formula & space group & theory & remark & undoped electrical conductivity over relaxation time at 600 K [×10¹⁸ per Ω m s] & undoped electrical conductivity over relaxation time at 900 K [×10¹⁸ per Ω m s] \\
\hline
3R-MoSeS & R3m & r2SCAN with spin–orbit coupling & The undoped crystal's own electrons and holes change the coefficient by 10 μV/K or more up to 10¹⁸ per cm³ at 900 K, and the second set's often at heavier doping and lower temperature too. Those values hang on the gap, and on giving electrons and holes the same relaxation time. r2SCAN usually makes a gap too narrow. HSE06 gives these bands a gap of 1.33 eV & 0.0010 & 0.040 \\